DFT results

Calculations on SnZrSe4 (P-3m1, no. 164) (under biaxial strain of -1.2% in the (0001) plane) with MACE-MPA-0+D3(BJ) (machine-learned potential) yield an energy relative to the unstrained cell of 2.842 meV/atom and a mean in-plane stress, positive in tension of -1.557 GPa.

With PBE+D3(BJ), we obtain for BiSbSe3 (R3m) (-1.5% uniaxial strain along [11-20], other dimensions held) an energy relative to the unstrained cell of 1.796 meV/atom and a uniaxial stress, positive in tension of -1.405 GPa.

Calculations on zinc-blende CdS (F-43m) (+0.75% biaxial strain in the (110) plane) with PET-OMat-S (machine-learned potential) yield an energy relative to the unstrained cell of 0.802 meV/atom and a mean in-plane stress, positive in tension of 0.649 GPa.

Calculations on tistarite (Ti2O3) (under biaxial strain of +2% in the (10-10) plane) with PBE yield an energy relative to the unstrained cell of 8.246 meV/atom and a mean in-plane stress, positive in tension of 6.294 GPa.

Calculations on elpasolite-type InAgCs2F6 (uniaxially strained by -3% along [001]) with MACE-MPA-0 (machine-learned potential) yield an energy relative to the unstrained cell of 1.330 meV/atom and a uniaxial stress, positive in tension of -0.812 GPa.

With PBE, we obtain for VNb3C2 (P3m1, no. 156) ([1-100]–[11-20] shear strain: +4.5%) an energy relative to the unstrained cell of 10.82 meV/atom and a shear stress of 5.897 GPa.

Calculations on w-BN (P63mc) (+3% biaxial strain in the (0001) plane, other dimensions held) with PBE+D3(BJ) yield an energy relative to the unstrained cell of 33.00 meV/atom and a mean in-plane stress, positive in tension of 27.91 GPa.

With PBE, we obtain for Al8AgCuNi2Pt4 (Imm2, no. 44) (under biaxial strain of +1% in the (001) plane) (remark: doubtful) an energy relative to the unstrained cell of 1.062 meV/atom.